Calculated properties

crystal	space group	case	theory	remark	computed band gap [eV]	observed
manganese(II) nitride (Mn3N2)	I4/mmm	ε_[001] = +3%, uniaxial	r2SCAN meta-GGA	not the ground state	0.00	-
1T-SSeV	-	-	DFT-LDA	-	0.00	-
Hg2PbSeTe2	P3m1	external pressure of 2 GPa	HSE06 hybrid DFT	-	0.00	-
Ga2HfMg2Rh2Zr	P-4m2	-	revTPSS	-	0.00	-
O6Ru2V	P42/mnm	-	MVS	-	0.00	-
Bi2CsKZn2	P-3m1	-	DFT (PBEsol)	-	0.00	-
AgCuGeHgSe4	Aem2	-	HSE06 hybrid DFT	-	0.00	-
Co2Hf3Ru2Si5	Pmm2	fixed Hf3Co2Ni2Si5 cell	DFT (PBEsol)	-	0.00	-
SrLi2S2	I41/amd	-	revPBE0	-	4.80	-
YSiO	R-3m	-	evGW0@PBEsol	-	1.13	-
zirconium monosulfide (ZrS)	P4/nmm	+3% biaxial strain parallel to (110), zero out-of-plane strain	r2SCAN meta-GGA	-	0.00	unstrained ZrS (NaCl type, Fm-3m): band gap = 0 eV (a metal, no gap)
gallium oxide (Ga2O3)	Cmcm	fixed Al2O3 cell	GW (G0W0@r²SCAN)	-	5.13	unstrained Ga2O3 (monoclinic, C2/m): band gap = 4.9 eV
C18H16S2	P21/c	-	HSE06+D3(BJ)	-	3.47	-
B3Ga2N6Sc	P-62m	fixed Ga2AlB3N6 cell	HSE06+D3	-	2.01	-
C10H6F6N2O2	P-1	-	DFT-LDA	-	2.90	-
Ag7Si2	P-3m1	-	HSE06 hybrid DFT	-	0.00	-